HSE06 run on Ca2BaS3 in Immm finished: theoretical smallest direct gap = 3.414 eV, hole mass (harmonic mean over directions) = 0.534 m_e, shear modulus (Hill average) = 32.72 GPa, Young's modulus (Hill average) = 81.32 GPa, Poisson's ratio (Hill average) = 0.243, longitudinal speed of sound in a polycrystal = 5.421 km/s
r2SCAN run on InAgMg2Se4 in I-42m, -0.75% biaxial strain in the (100) plane finished: static permittivity = 8.2